{"compound": "Li₂RaTiSe₄", "space_group": "I4̄2m", "method": "MS0", "m_e* [mₑ]": 2.73}
{"compound": "Be₂AsN₃", "space_group": "Cmc2₁", "method": "PET-OMat-S (machine-learned potential)", "remark": "without LO-TO splitting", "highest-frequency Γ mode without LO–TO splitting [1/cm]": 798}
{"compound": "Nb₃Ni₂", "space_group": "P6₃/mmc", "system": "shear strain of +2.25% between the [112̄0] and [0001] directions", "method": "HSE06 hybrid DFT", "DOS within ~0.2 eV of E_F [states/eV per atom]": 0.735, "E_strain [meV atom⁻¹]": 1.951, "shear stress τ [GPa]": 1.728}
{"compound": "RbNiO₆I", "space_group": "P312", "system": "at a pressure of 6 GPa", "method": "TASK", "m_e* [mₑ]": 2.82}
{"compound": "Ni3N", "space_group": "P6322", "method": "r2SCAN meta-GGA", "atomic volume [Å^3/atom]": 10}
{"compound": "Pb₃CdSeTe₃", "space_group": "Cm", "system": "at a pressure of 2 GPa", "method": "HSE06 hybrid DFT", "longest Cd–neighbour distance in the first coordination sphere [angstrom]": 3.239, "change in cell volume [%]": -5.435}
{"compound": "B2 PdAl", "space_group": "Pm3̄m", "method": "GW (G₀W₀@PBEsol)", "DOS within ~0.2 eV of E_F [states/eV per atom]": 0.311, "⟨v_F⟩ [10⁵ m/s]": 10.54}
{"compound": "BaHfPb₂O₆", "space_group": "P4mm", "method": "revTPSS", "remark": "doubtful: it includes the strain energy of another functional's geometry", "heat of formation [eV atom⁻¹]": -2.2}
{"compound": "Ti₆MoWFe₄", "space_group": "I4/mmm", "method": "GGA-PBEsol", "heat of formation [eV atom⁻¹]": -0.3}
{"compound": "Mg3Hg3Se4Te2", "space_group": "P3m1", "system": "at 3 GPa", "method": "r2SCAN meta-GGA", "atomic volume [Å^3/atom]": 28}
{"compound": "Sr₃Sc₂O₆", "space_group": "I4/mmm", "system": "shear strain of +2.25% between the [100] and [001] directions", "method": "HSE06 hybrid DFT", "calculated band gap E_g [eV]": 4.0}
{"compound": "ScPt2Zn2", "space_group": "P4/mmm", "method": "MACE-MPA-0 (machine-learned potential)", "incompressibility [GPa]": 111}
{"compound": "InGa₂BP₄", "space_group": "Pm", "method": "HSE06 hybrid DFT", "ρ [g/cm3]": 4.211, "mean distance to the closest neighbouring atom [angstrom]": 2.200}
{"compound": "Co₂LiSi", "space_group": "Fm3̄m", "method": "vdW-DF", "heat of formation [eV atom⁻¹]": -0.3}
{"compound": "MoPd₈", "space_group": "I4/mmm", "method": "MACE-MPA-0 (machine-learned potential)", "heat of formation [eV atom⁻¹]": -0.1}
{"compound": "KNaBi₂Ti₄O₁₂", "space_group": "Amm2", "method": "LAK", "remark": "doubtful: it includes the strain energy of another functional's geometry", "heat of formation [eV atom⁻¹]": -2.7}